{"compound": "MoAlSr₂O₆", "space_group": "I4/mmm, tetragonal", "method": "r2SCAN+U", "mean Sr on-site force constant [N/m]": 108, "mean Al on-site force constant [N/m]": 275, "mean Mo on-site force constant [N/m]": 555, "mean O on-site force constant [N/m]": 203}
{"compound": "potassium tetrafluoroargentate(III)", "space_group": "I4/mcm, tetragonal", "method": "r2SCAN", "mean K on-site force constant [N/m]": 49, "mean Ag on-site force constant [N/m]": 497, "mean F on-site force constant [N/m]": 123}
{"compound": "CrLiRb₂I₆", "space_group": "C2/m, monoclinic", "method": "r2SCAN+U+rVV10", "mean Rb on-site force constant [N/m]": 15, "mean Li on-site force constant [N/m]": 20, "mean Cr on-site force constant [N/m]": 131, "mean I on-site force constant [N/m]": 48}
{"compound": "Ni3Cu", "space_group": "Pm-3m", "method": "r2SCAN", "mean Ni on-site force constant [N/m]": 153, "mean Cu on-site force constant [N/m]": 170}
{"compound": "rubidium hexafluoronickelate(IV)", "space_group": "Fm-3m, cubic", "method": "r2SCAN+U", "mean Rb on-site force constant [N/m]": 38, "mean Ni on-site force constant [N/m]": 779, "mean F on-site force constant [N/m]": 147}
{"compound": "La3YS6", "space_group": "R-3", "method": "r2SCAN+rVV10", "mean La on-site force constant [N/m]": 127, "mean Y on-site force constant [N/m]": 142, "mean S on-site force constant [N/m]": 96}
{"compound": "ordered Cs₁.₅Na₀.₅CrO₄", "space_group": "P-3m1, trigonal", "method": "r2SCAN", "mean Cs on-site force constant [N/m]": 42, "mean Na on-site force constant [N/m]": 29, "mean Cr on-site force constant [N/m]": 1005, "mean O on-site force constant [N/m]": 250}
{"compound": "SnCaSe₃", "space_group": "R-3, rhombohedral", "method": "r2SCAN+rVV10", "mean Ca on-site force constant [N/m]": 75, "mean Sn on-site force constant [N/m]": 136, "mean Se on-site force constant [N/m]": 97}
{"compound": "zinc diphosphide", "space_group": "Pna2₁, orthorhombic", "method": "r2SCAN", "mean Zn on-site force constant [N/m]": 117, "mean P on-site force constant [N/m]": 214}
{"compound": "rubidium arsenate", "space_group": "Pnma, orthorhombic", "method": "r2SCAN", "mean Rb on-site force constant [N/m]": 41, "mean As on-site force constant [N/m]": 782, "mean O on-site force constant [N/m]": 216}
{"compound": "Ir₇Mg₄As₆", "space_group": "Im-3m, cubic", "method": "r2SCAN", "mean Mg on-site force constant [N/m]": 66, "mean Ir on-site force constant [N/m]": 175, "mean As on-site force constant [N/m]": 196}
{"compound": "Bi₂CaSe₄", "space_group": "R-3m, rhombohedral", "method": "r2SCAN+rVV10", "mean Ca on-site force constant [N/m]": 78, "mean Bi on-site force constant [N/m]": 92, "mean Se on-site force constant [N/m]": 77}